According to r²SCAN, zirconium replacing hafnium paired with strontium replacing hafnium in monoclinic hafnia (net charge -2 e) (remark: such values missed their lab check) has an initial-state O 1s BE shift vs. pristine bulk (one atom at 3.1 Å from the defect center, lower-valued of 2 distinct environments there) of -0.82 eV, an O 1s BE(defective) − BE(pristine), initial state only, single atom, higher-valued of 2 kinds of site at 3.1 Å from the defect centre of -0.45 eV, an O 1s binding energy shift relative to defect-free bulk in the initial-state approximation (single atom 3.4 Å from the defect centre) of -0.85 eV, an O 1s binding energy shift relative to defect-free bulk in the initial-state approximation (single atom 3.8 Å from the defect centre) of -0.34 eV, an O 1s binding energy shift relative to defect-free bulk in the initial-state approximation (single atom 3.9 Å from the defect centre) of -0.78 eV and an O 1s binding energy shift relative to defect-free bulk in the initial-state approximation (single atom 4.1 Å from the defect centre) of -0.33 eV.

According to r²SCAN, germanium replacing zirconium paired with aluminum replacing zirconium in monoclinic zirconium dioxide (P21/c, No. 14) (net charge -3 e) (remark: such values missed their lab check) has an O 1s binding energy shift relative to defect-free bulk in the initial-state approximation (single atom 0.8 Å from the defect centre) of -0.74 eV, an O 1s binding energy shift relative to defect-free bulk in the initial-state approximation (single atom 2.1 Å from the defect centre) of -0.62 eV, an O 1s binding energy shift relative to defect-free bulk in the initial-state approximation (single atom 2.4 Å from the defect centre) of -0.70 eV, an O 1s binding energy shift relative to defect-free bulk in the initial-state approximation (single atom 2.8 Å from the defect centre) of -0.93 eV, an initial-state O 1s BE shift vs. pristine bulk (one atom at 3.0 Å from the defect center, lower-valued of 2 distinct environments there) of -0.72 eV and an O 1s BE(defective) − BE(pristine), initial state only, single atom, higher-valued of 2 kinds of site at 3.0 Å from the defect centre of -0.49 eV.